DFT results

BaCaGe (1 0 0) (Pnma), 17.0 Å thick film by HSE06 (remark: doubtful: the gap is so narrow that the bands may be crossed or inverted) → calculated smallest direct gap 0.185 eV
ordered Zr0.5Ti0.5As (11-20) (P-3m1), 3.7 Å thick film by SG4 (remark: doubtful: it includes the strain energy of another functional's geometry) → surface energy 1.29 J/m²
BaPd2Sb2, thin (100)-oriented layer, approximately 7 Å thick, with Cu on the outermost Pd sites by PBEsol → calculated band gap 0.00 eV
ordered MgSn0.5Ge0.5N2 (Pmn2_1), In_Sn, on 1 of 4 sublattice sites by HSE06 → calculated widest gap near the Fermi level 1.624 eV, calculated gap between filled and empty levels 0.917 eV, net spin moment of the cell 1 μB, largest spin moment on one atom 0.581 μB
IrAu2Zn5 (C2/m), V_Zn^{×} (next to 4 Ir and 8 Zn), 32-atom cell, μi = μi(pure element) by HSE06 (remark: doubtful: it includes the strain energy of another functional's geometry) → formation energy -0.08 eV
RuCu2Al3 (1 1 0) (P4/mmm), 12.8 Å thick film by r2SCAN+rVV10 → work function 4.77 eV
YCoIr4 (Cmmm) by MACE-MPA-0 (machine-learned potential) → elastic Debye temperature 295.6 K
Sb3Te2Se2 (C2/m), (010) surface, 10.7 Å film by PBEsol → density of states within about 0.2 eV of the Fermi level 0.297 states/eV per atom